Calculated properties

HISS run on O dangling bond (back-bonded to two Hf atoms) with added H near the amorphous HfO2/monolayer WSe2 interface, 1.5 Å into the a-HfO2 from interface 1 (remark: one site in one model; a lower structure may be missing; not checked against measurements) finished: passivation reaction energy (negative if exothermic) exchanging atoms with H2 molecules (Fermi level at mid-gap of monolayer WSe2) = -0.88 eV
r2SCAN+rVV10 run on antipolar orthorhombic (Pbca) HfO2 with Zr on 75% of the cation sites, with the dopants filling adjacent cation planes in turn, normal to the polar phase's c axis, fully relaxed Zr24Hf8O64 supercell finished: shortest cell edge in the pseudocubic setting = 5.022 Å, b_pc (a_pc ≤ b_pc ≤ c_pc) = 5.075 Å, length of the longest pseudocubic cell edge = 5.250 Å
HSE06 run on In_Bi in free-standing monolayer BiOCl (remark: such values missed their lab check) finished: (0/2-) level relative to the valence band maximum = 3.27 eV, (0/2-) level's depth below the conduction band minimum = 0.50 eV, vacuum-referenced (0/-2) charge transition level = -4.91 eV
HSE06 ΔSCF on r2SCAN+rVV10 geometries run on hydroxylated (-111) face of monoclinic-phase HfO2 bearing 2.3 terminal and 2.3 bridging OH groups per square nanometer, Hf atom (in C5H5Hf; bonded to 5 C, and to 3 O of the surface) of the adsorbed product of the step O-H* + (O)2Hf(C5H5)(NMe2)* → (O)3Hf(C5H5)* + HNMe2 (earlier: HfCp(NMe2)3 binds at O-H and loses NMe2 as HNMe2, then the grafted group loses NMe2 as HNMe2 to another O-H), adsorbate coverage of 0.76 per nm² (remark: its lab check passed, but had no case like this; the product may have lower forms; less sure for a transition metal in a compound) finished: Hf 4f7/2 binding energy shift relative to the substrate peak = -0.10 eV
r2SCAN run on scandium digermanide [Cmcm], at the r2SCAN equilibrium geometry, lattice constants ordered c < a < b finished: Sharvin conductance per unit area through the (111) plane = 0.625 ×10¹⁵ S/m²
PBEsol + Boltzmann transport with a constant mean free path run on Cu3Au-type Pt3Ti, after r2SCAN structural relaxation (remark: the same calculation in r2SCAN missed its lab check; the mean Hall coefficient's sign depends on the scattering that is assumed; may not be converged) finished: single-band carrier concentration at 295 K from the absolute value of the mean R_H = 29.9 ×10²² cm⁻³, Hall mobility per nm of mean free path at 295 K = 0.0596 cm²/Vs
rev-vdW-DF2 on r2SCAN+rVV10 geometries run on Al3O3N (amorphous), one He atom, single-cell bottleneck in a ring containing 4 aluminum, 1 nitrogen and 3 oxygen atoms, center-to-nearest-atom distance 0.97 Å in the pristine glass, closest approach 1.87 Å between He and O (remark: not checked against measurements; a learned potential made the glass; bonds of the glass change) finished: gas permeation barrier, taken as the maximum insertion energy along the easiest path through the glass with respect to the free gas = 2.28 eV, diffusion barrier (highest point on the lowest-barrier path through the glass, relative to the lowest-energy site) = 1.88 eV
r2SCAN+rVV10 run on hydrogenated amorphous silicon carbonitride (SiCN:H) with 39% H (modelled as Si36N22C28H54), reaction Si-C + CH3OH → Si-OCH3 + H-C of one molecule with one Si-C bond, mean over 3 typical bonds (remark: barely checked against measurements; the glass is a bond-switching model; probably about 0.2 eV too low, to judge by coupled cluster on molecules; many such bonds gave no path) finished: transition-state energy relative to the gas-phase molecule and pristine glass = 2.51 eV, reaction barrier measured from the molecule's most stable state beside the bond = 3.07 eV